Calculated properties

| compound | system | functional | remark | Si 2p3/2 core ionization energy (relative to the vacuum level of the surface with no adsorbate, calibrated using one experimental peak) [eV] |
|---|---|---|---|---|
| clean AlN(10-10) | Si atom (in C5H16NSi2; bonded to N and 3 C) of reacted SiMe3(NHSiMe3) (split into C5H16NSi2 (on Al and N) and CH3 (on Al)), coverage = 0.59/nm2 | PBEsol ΔSCF on r²SCAN+rVV10 geometries | its lab check passed, but had no case like this; other products may be lower | 106.11 |
| hydroxylated (0001) slab of wurtzite ZnO (bridging OH: 5.6 nm⁻²) | Si atom (bonded to 3 H and N) of intact adsorbed trisilylamine, coverage = 0.92/nm2 | r²SCAN ΔSCF on r²SCAN+rVV10 geometries | its lab check passed, but had no case like this; the slab has an unscreened polarization field; the slab's own field lowers the top's lines by roughly 0.2 eV against the substrate's; at best metastable, as a reacted form is lower; a bond of the surface opens | 104.20 |